Calculated properties

r²SCAN+U+rVV10 shifted to the HSE06 gap predicts that Cl5KMgMn in C2/c has a refractive index at long wavelengths of 1.67, an electronic permittivity of 2.77, a refractive index at 589 nm of 1.69, a birefringence at long wavelengths of 0.022, a birefringence at 589 nm of 0.024 and a Abbe number of 45.

r²SCAN shifted to the HSE06 gap gives AsO5P in C2/c a refractive index at long wavelengths of 1.78, an electronic permittivity of 3.16, a refractive index at 589 nm of 1.80, a birefringence at long wavelengths of 0.034, a birefringence at 589 nm of 0.036 and a Abbe number of 51.

r²SCAN+rVV10 shifted to the HSE06 gap gives TiSnTe6 in C2/m a refractive index at long wavelengths of 4.62, an electronic permittivity of 21.3, a refractive index at 589 nm of 3.99, a birefringence at long wavelengths of 1.824, a birefringence at 589 nm of 1.072 and an onset of direct absorption at 1 per μm of 0.81 eV.

r²SCAN+rVV10 shifted to the HSE06 gap predicts that InTe8Ti4 in R3m has a refractive index at long wavelengths of 4.10, an electronic permittivity of 16.8, a refractive index at 589 nm of 3.46, a birefringence at long wavelengths of 0.151, a birefringence at 589 nm of 0.060 and an onset of direct absorption at 1 per μm of 0.77 eV.

r²SCAN+rVV10 shifted to the HSE06 gap predicts that Fr2LiAlP2 in Ibam has a refractive index at long wavelengths of 2.60, an electronic permittivity of 6.79, a refractive index at 589 nm of 2.99, a birefringence at long wavelengths of 0.082, a birefringence at 589 nm of 0.171 and an onset of direct absorption at 1 per μm of 2.23 eV.

r²SCAN shifted to the HSE06 gap gives CaIn2O8Si2 in P21/c a refractive index at long wavelengths of 1.66, an electronic permittivity of 2.76, a refractive index at 589 nm of 1.68, a birefringence at long wavelengths of 0.037, a birefringence at 589 nm of 0.039 and a Abbe number of 49.

r²SCAN+rVV10 shifted to the HSE06 gap predicts that BaBiFTe2 in P4/nmm has a refractive index at long wavelengths of 4.39, an electronic permittivity of 19.3, a birefringence at long wavelengths of 1.717, a birefringence at 589 nm of 1.412, an onset of direct absorption at 1 per μm of 1.10 eV and a computed onset above band gap of 0.18 eV.

r²SCAN+U shifted to the HSE06 gap gives Ba3NiO9Sb2 in P-3m1 a refractive index at long wavelengths of 2.05, an electronic permittivity of 4.21, a refractive index at 589 nm of 2.13, a birefringence at long wavelengths of 0.020, a birefringence at 589 nm of 0.027 and an onset of direct absorption at 1 per μm of 2.64 eV.

r²SCAN shifted to the HSE06 gap predicts that LaYO2Te in I4mm has a refractive index at long wavelengths of 2.49, an electronic permittivity of 6.22, a refractive index at 589 nm of 2.68, a birefringence at long wavelengths of 0.188, a birefringence at 589 nm of 0.284 and an onset of direct absorption at 1 per μm of 3.04 eV.

r²SCAN+U shifted to the HSE06 gap gives BaF7MgW in P21/c a refractive index at long wavelengths of 1.58, an electronic permittivity of 2.50, a refractive index at 589 nm of 1.59, a birefringence at long wavelengths of 0.008, a birefringence at 589 nm of 0.009 and a Abbe number of 67.

r²SCAN shifted to the HSE06 gap gives perovskite GaHoO3 a refractive index at long wavelengths of 1.97, an electronic permittivity of 3.88, a refractive index at 589 nm of 2.00, a birefringence at long wavelengths of 0.032, a birefringence at 589 nm of 0.034 and a Abbe number of 52.

r²SCAN+rVV10 shifted to the HSE06 gap gives Br2ClInPb in Cmcm a refractive index at long wavelengths of 2.28, an electronic permittivity of 5.18, a refractive index at 589 nm of 2.43, a birefringence at long wavelengths of 0.144, a birefringence at 589 nm of 0.183 and a Abbe number of 10.

r²SCAN+U+rVV10 shifted to the HSE06 gap predicts that CdCl6InV in C2 has a refractive index at long wavelengths of 2.04, an electronic permittivity of 4.16, a refractive index at 589 nm of 1.64, a birefringence at long wavelengths of 0.157, a birefringence at 589 nm of 0.760 and an onset of direct absorption at 1 per μm of 1.69 eV.

r²SCAN shifted to the HSE06 gap gives NaCl-type NTb (remark: 4f levels left out) a refractive index at long wavelengths of 3.13, an electronic permittivity of 9.81, a refractive index at 589 nm of 2.88, an onset of direct absorption at 1 per μm of 1.16 eV, a computed onset above band gap of 0.37 eV and an onset of direct absorption at 10 per μm of 1.29 eV.

r²SCAN shifted to the HSE06 gap predicts that BLaO12S3 in C2/c has a refractive index at long wavelengths of 1.57, an electronic permittivity of 2.47, a refractive index at 589 nm of 1.58, a birefringence at long wavelengths of 0.023, a birefringence at 589 nm of 0.024 and a Abbe number of 88.

r²SCAN+rVV10 shifted to the HSE06 gap predicts that AgIn5Te8 in C2 has a refractive index at long wavelengths of 3.02, an electronic permittivity of 9.14, a refractive index at 589 nm of 3.72, a birefringence at long wavelengths of 0.047, a birefringence at 589 nm of 0.088 and an onset of direct absorption at 1 per μm of 1.53 eV.

r²SCAN shifted to the HSE06 gap gives InO8PaV2 in I-4 a refractive index at long wavelengths of 2.41, an electronic permittivity of 5.79, a refractive index at 589 nm of 2.67, a birefringence at long wavelengths of 0.079, a birefringence at 589 nm of 0.069 and an onset of direct absorption at 1 per μm of 2.40 eV.

r²SCAN shifted to the HSE06 gap predicts that Pd2ZrO6 in P-31m has a refractive index at long wavelengths of 2.71, an electronic permittivity of 7.36, a refractive index at 589 nm of 2.95, a birefringence at long wavelengths of 0.131, a birefringence at 589 nm of 0.147 and a Abbe number of 7.9.

r²SCAN+rVV10 shifted to the HSE06 gap gives AcAgCl6Fr2 in Fm-3m a refractive index at long wavelengths of 1.73, an electronic permittivity of 2.99, a refractive index at 589 nm of 1.75, a Abbe number of 44, an onset of direct absorption at 1 per μm of 5.41 eV and a computed onset above band gap of 0.72 eV.

r²SCAN+rVV10 shifted to the HSE06 gap gives C10H12F6O6 in P21/c a refractive index at long wavelengths of 1.52, an electronic permittivity of 2.31, a refractive index at 589 nm of 1.53, a birefringence at long wavelengths of 0.088, a birefringence at 589 nm of 0.091 and a Abbe number of 78.

r²SCAN+U shifted to the HSE06 gap predicts that BaO6W2 in C2/m has a refractive index at long wavelengths of 2.10, an electronic permittivity of 4.41, a refractive index at 589 nm of 2.35, a birefringence at long wavelengths of 0.342, a birefringence at 589 nm of 0.700 and an onset of direct absorption at 1 per μm of 1.97 eV.

r²SCAN shifted to the HSE06 gap predicts that Bi11O20P in P1 has a refractive index at long wavelengths of 2.22, an electronic permittivity of 4.91, a refractive index at 589 nm of 2.36, a birefringence at long wavelengths of 0.061, a birefringence at 589 nm of 0.124 and an onset of direct absorption at 1 per μm of 2.34 eV.

r²SCAN shifted to the HSE06 gap predicts that CaN4SrTi2 in P4mm has a refractive index at long wavelengths of 2.60, an electronic permittivity of 6.76, a refractive index at 589 nm of 2.93, a birefringence at long wavelengths of 0.075, a birefringence at 589 nm of 0.177 and an onset of direct absorption at 1 per μm of 1.94 eV.

r²SCAN+rVV10 shifted to the HSE06 gap predicts that C8H4Cl12CuN6 in P-1 has a refractive index at long wavelengths of 1.74, an electronic permittivity of 3.03, a refractive index at 589 nm of 1.77, a birefringence at long wavelengths of 0.121, a birefringence at 589 nm of 0.134 and a Abbe number of 36.